Simulation summary

r2SCAN on HSE06 geometries run on α-quartz silicon(IV) oxide, Hg_Si, spin-1/2 center with charge -1 and roughly C2 symmetry finished: spin population summed over all Hg atoms = 0.23 electrons, spin population summed over all O atoms = 0.77 electrons, spin population summed over all Si atoms = 0.01 electrons
BEEF-vdW on rev-vdW-DF2 geometries run on OH-terminated 4H-SiC(0001), one OH per outermost Si atom, ordered monolayer of the aminosilane C15H36N2Si (O-H* + R-SiMe2(NMe2) → O-SiMe2R* + HNMe2, R = 11-aminoundecyl) (remark: this kind of calculation missed its lab check; on the hexagonally stacked one of this polytype's two terraces) finished: grafting density σ with minimum energy per molecule (σ = 2.04, 2.44 or 3.05) = 2.04 molecules/nm²
DFT (r2SCAN) run on amorphous indium gallium zinc oxide with an atomic ratio of In:Ga:Zn = 4:1:1, O atom (bonded to 4 In; 3.26 Å from the defect) at an O vacancy (charge 0; the missing O was bonded to 3 In and 1 Zn; nearest metals In at 1.9 Å, In at 2.2 Å, Zn at 2.5 Å, In at 2.6 Å and Ga at 3.2 Å) (remark: not checked against measurements; a learned potential made the glass; with the core hole its sign may differ) finished: initial-state oxygen 1s core-electron binding energy minus its mean value in the film without defects = -0.09 eV, O 1s BE shift (initial state only, same atom, defective minus pristine) = -0.09 eV
hybrid DFT (HSE06) run on bixbyite diindium trioxide, Co_In, charge -1, spin 3/2, on the In site with 6 O at a mean 2.19 Å, about C2 symmetry, nucleus: O with 3 In at 2.11 to 2.16 Å and 1 Co at 2.24 Å, 2.24 Å from the atom with the most spin, mean of 2 alike finished: smallest-magnitude principal value of the ¹⁷O hyperfine tensor = -5.95 MHz, principal component of A(¹⁷O) with the second-largest magnitude = -5.95 MHz, oxygen-17 hyperfine interaction tensor eigenvalue farthest from zero = -13.2 MHz, core spin-polarisation contribution to A_iso(¹⁷O) = 1.35 MHz
ωB97M-V//ωB97X-D3(BJ) run on product complex of the gas-phase silylation Sc(Me-amd)3 + SiH4 → Sc(Me-amd)2(SiH3) + HMe-amd, singlet; HMe-amd: N,N'-dimethylacetamidine, Me-amd: N,N'-dimethylacetamidinate (remark: not checked against measurements) finished: ΔH(298 K) relative to separated reactants = 61.4 kJ/mol
DD-PBE0 on HSE06 geometries run on alpha-quartz GeO2 [P3121], Al on Ge's site, charge 0, spin 1/2, about C1 symmetry, nucleus: O with 1 Ge at 1.82 Å and 1 Al at 1.87 Å, with the most spin (remark: HSE06, which gave the structure, may spread the hole too far) finished: ¹⁷O Fermi contact term = -56.4 MHz, ¹⁷O dipolar hyperfine coupling T (A∥ = a_iso + 2T) = -131 MHz, e²qQ/h for ¹⁷O = -13.8 MHz, net spin within the atom's Voronoi cell = 0.884 electrons
a mean-field microkinetic model on r2SCAN+rVV10//rev-vdW-DF2 (worse than guessing on published processes) run on thermal ALD cycle Ir(CH₂CHCH₂)(CO)₃/purge/O₂/purge/H₂/purge for Ir growth on Ir(111), doses: 10 Pa for 2 s then 100 Pa for 10 s then 100 Pa for 10 s, with 5 s purges (remark: this model missed its lab check; the model has no sink for the precursor's carbon, so any that stays limits growth; unlimited, CVD-like growth from an endless supply of gas, with solid C favoured) finished: net Ir atom uptake per ALD cycle at 200 °C = 110 atoms/nm², net Ir atom uptake per ALD cycle at 400 °C = 220 atoms/nm²
r2SCAN+rVV10 run on S_O defect near the amorphous HfO₂/1L MoS₂ interface, distance to interface 2 = 1.4 Å, in a-HfO₂, Hf coordination number 3 (remark: one site in one model; a nearby site is lower; a lower state of another sort isn't counted; includes a wider rearrangement of the stack; the same calculation in HSE06 missed its lab check) finished: defect effective U parameter centered on charge state +2 = 2.07 eV
a mean-field microkinetic model on optB88-vdW//rev-vdW-DF2 (worse than guessing on published processes) run on thermal ALD of RuAl on Al/Ru-terminated RuAl(110) from Ru(chd)(CO)3, then Al(CH3)3, doses: 10 Pa for 2 s then 100 Pa for 10 s, with 5 s purges, chd: 1,3-cyclohexadiene (remark: this model missed its lab check; growth from the precursor alone may be false; the model has no sink for the precursor's carbon, so any that stays limits growth; no growth of RuAl, with solid C favoured; that may be false, as this functional puts deposition too far uphill) finished: net Al atom uptake per ALD cycle at 100 °C = 0.00 atoms/nm², net Ru atom uptake per ALD cycle at 100 °C = 0.00 atoms/nm², net Al atom uptake per ALD cycle at 400 °C = 0.00 atoms/nm², net Ru atom uptake per ALD cycle at 400 °C = 0.00 atoms/nm²
hybrid DFT (HSE06) run on monoclinic hafnium(IV) oxide [P2₁/c], (F_O + Nb_Hf) complex, charge 0, spin 1, on the O site with 3 Hf at a mean 2.08 Å, about C1 symmetry, nucleus: Nb with 6 O at 2.09 to 2.27 Å and 1 F at 2.22 Å, part of the defect and with the most spin (remark: not checked against measurements) finished: eQV_zz/h of the ⁹³Nb nucleus = -48.1 MHz, η_EFG = 0.04
ωB97M-V/SMD//B3LYP-D4 run on Ge–O bond-breaking reaction in aqueous HF₂⁻ etching of SiGe oxide, modeled by the Ge(OH)F₂-OSiH₃ cluster, plus 3 explicit H2O, etchant conc. 1 M, proceeding associatively (remark: this method missed its lab check) finished: G(reactant complex) − G(separated reactants) at 25 °C = 21.0 kJ/mol, G(first intermediate, adduct) − G(separated reactants) at 25 °C = -33.5 kJ/mol, free energy of the Ge–F bond-forming/H-transfer transition state TS2 at 25 °C relative to the reactants at infinite separation = -16.2 kJ/mol, relative free energy at 25 °C of the adduct formed as the second intermediate, with the sum of the isolated reactants set to zero = -40.8 kJ/mol, free energy of adduct intermediate IM3 with respect to the isolated reactants at 25 °C = -50.6 kJ/mol, ΔG(isolated reactants → Ge–O cleavage TS4) at 25 °C = -21.0 kJ/mol
hybrid DFT (HSE06) run on α-Al2O3 [R-3c], Ca on Al's site next to Zn on Al's site, charge -1, spin 1/2, about C1 symmetry finished: spin population summed over all Al atoms = -0.01 electrons, spin population summed over all Ca atoms = 0.01 electrons, spin population summed over all O atoms = 0.99 electrons, spin population summed over all Zn atoms = 0.01 electrons
RPBE//rev-vdW-DF2 run on reaction of adsorbed cyclo[C(CHC)CH(O)CHCHCH] with adsorbed O to adsorbed cyclo[C(CHC)CH(O)CHCCH] and OH on Rh(100) finished: E_TS − E_IS, with the reactants adsorbed separately as the initial state = 1.45 eV
RPBE on rescaled r2SCAN geometries run on molybdenum [Im3̄m], H_i–S_Mo defect pair, 108-atom host supercell (remark: not checked against measurements; only an order of magnitude, with no vibrational entropy) finished: log₁₀ K_eq for the pairing reaction X + Y ⇌ XY at 100 °C (dilute limit, concentrations normalized per host atom) = 6.0, log₁₀ K_eq for the pairing reaction X + Y ⇌ XY at 400 °C (dilute limit, concentrations normalized per host atom) = 3.3
DFT (r2SCAN) run on amorphous indium gallium zinc oxide with an atomic ratio of In:Ga:Zn = 3:2:1, O atom (bonded to 3 In at 2.03 to 2.11 Å), quenched structure 8, no defects (remark: such values missed their lab check; a learned potential made the glass) finished: ¹⁷O quadrupolar coupling constant C_Q = 6.18 MHz, quadrupolar asymmetry = 0.36
ωB97X-D3(BJ) run on gas-phase protonolysis SnCl₂ + (CH₃)₂NNH₂ → Sn(CH₃N(CH₃)NH)Cl + HCl finished: R_Sn–Cl (reacting bond in reactant 1) = 2.35 Å, MBO of the reacting Sn–Cl bond in reactant 1 = 1.01, first reactant's Hirshfeld charge on tin = 0.49 e, bond distance d(H–N) (reactant 2, reacting bond) = 1.01 Å, Mayer bond order of the second reactant's reacting hydrogen–nitrogen bond = 0.99
DD-PBE0 on HSE06 geometries run on hafnium zirconate [Pc], (Mg_Hf + W_Hf) complex, polar orthorhombic phase, Hf and Zr in alternate (001) planes, charge -2, spin 1, about C1 symmetry, nucleus: Zr with 7 O at 2.03 to 2.26 Å, 3.4 Å from the atom with the most spin (remark: hardly checked against measurements for such a metal; the isotropic part lacks core polarization) finished: ⁹¹Zr anisotropic hyperfine coupling constant b (A∥ = a + 2b) = 0.34 MHz
DFT (LDA) run on Pca2₁ Hf₀.₇₅Zr₀.₂₅O₂ with 3.12% Ba on cation sites, compensated by vacancies on 1.56% of O sites, zero stress, single Hf₂₃Zr₈BaO₆₃ SQS, homogeneous polarization switching via the tetragonal phase (remark: not checked against measurements) finished: ΔE_sw (switching barrier) = 70.1 meV per formula unit, energy difference between the reversed and initial states at fixed dopant positions = 48.6 meV per formula unit, ferroelectric polarization P_s along c, half of the total reversal 2P_s = 51.1 μC/cm²
DFT (r2SCAN) run on ZrSiO4 [I41/amd], Hf on Si's site (remark: this charge state isn't settled) finished: Hf local moment for q = +3 (PAW sphere) = -0.01 μ_B
TASK on r2SCAN geometries run on R3m InGaZnO₄ with 11.1% of the Zn atoms replaced by V (1.4×10²¹ cm⁻³), crystal with separate Ga and Zn layers, neutral dopants in a periodic supercell, undoped r2SCAN lattice parameters, without SOC (remark: not checked against measurements) finished: calculated mean energy of the majority-spin V d level in the gap above the valence band edge = 2.25 eV, calculated lower band edge of the majority-channel V d gap level with respect to the VBM = 2.24 eV, calculated upper edge of the majority-spin V d in-gap level relative to the VBM = 2.26 eV, filling of the majority-spin V d level in the gap = 100 %, V weight of the majority-spin V d level in the band gap = 84 %
PBEsol ΔSCF on HSE06 geometries run on model structure 3 for the SiO₂-on-Si(001) system, O atom (bonded to 2 Si at 1.61 to 1.62 Å with an angle of 155°; 4.1 Å from the defect's centre; 0.3 Å into the amorphous SiO2 from the interface) at a Si vacancy with added 3 H (charge 0; spin moment 1 μB; 3.3 Å into the Si from the interface) in a stack (remark: atoms' shifts narrowly missed their lab check; one small model of the interface) finished: O 1s chemical shift due to initial-state effects, relative to the same atom in the defect-free system = -0.01 eV, final-state relaxation contribution to the O 1s BE shift vs. the same atom with no defect = 0.03 eV
r2SCAN+rVV10 run on wurtzite ZnO with 25% Ca on the cation sublattice, uniform switching path through layered-hexagonal, (0001) film, ε_biax = +2%, one quasirandom Zn₃₆Ca₁₂O₄₈ cell finished: transition-state cell volume normalized per cation site = 24.13 Å^3, c/a ratio at the saddle point = 1.372, calculated band-gap energy (at the transition state) = 2.12 eV
DFT (PBEsol) run on antipolar orthorhombic (Pbca) Hf0.5Zr0.5O2, clamped to the polar phase's (011) plane at +2% biaxial strain, in its own lowest orientation, one quasi-random Hf16Zr16O64 cell (remark: not checked against measurements) finished: shortest pseudocubic lattice parameter = 5.010 Å, intermediate pseudocubic lattice parameter = 5.077 Å, longest cell edge in the pseudocubic setting = 5.347 Å
DD-RSH-CAM run on calcium difluoride [Fm3̄m], Rh_Ca finished: ZPL position for hole capture by a center of charge -1 = 9.16 eV, Franck–Condon shift for hole capture at charge -1 = 2.13 eV, mean energy of the phonons coupled to hole capture by a centre of charge -1 = 41 meV, Huang–Rhys factor (lower bound) for hole capture in the -1 charge state = 51.7, crossing-point barrier for nonradiative multiphonon hole capture by the center in charge state -1 = 5.82 eV, peak emission energy E_em for hole capture at charge -1 (if radiative) = 7.04 eV